* SrZn2Sn2(010) slab [P21/m], 4.5 Å thick: r2SCAN (remark: doubtful) density of states within about 0.2 eV of the Fermi level 0.210 states/eV per atom